{"compound": "ZnAgGd2(110) slab", "space_group": "P4/mmm, no. 123", "system": "7.6 Å thick film", "method": "DFT (r2SCAN)", "magnetic moment [μB/atom]": 3.94}
{"compound": "MnPdCaGe2", "space_group": "I-4m2, no. 119", "method": "hybrid DFT (HSE06)", "magnetic moment [μB/atom]": 0.79}